DFT results

crystal; space group; case; method; remark; result
Zr4Pt4SnGeSi2; Pm, no. 6; +2.4% uniaxial strain parallel to [001]; DFT (PBEsol); -; volume 19.6 Å³/atom
Bi2TeO6; Aea2, no. 41; ε_biax = +1.5% in the (001) plane, all other strains zero; DFT (r2SCAN); doubtful; energy relative to the unstrained cell 4.081 meV/atom